An isolated sheet of Sn4PbGe3Se8 was studied in PET-MAD-S 1.6 (machine-learned potential) (remark: doubtful: it relaxed to a cell whose proportions differ from the given one's by over 8%), where its energy of mixing from SnGeSe2 and SnPbSe2 as such sheets equals -0.329 meV/atom.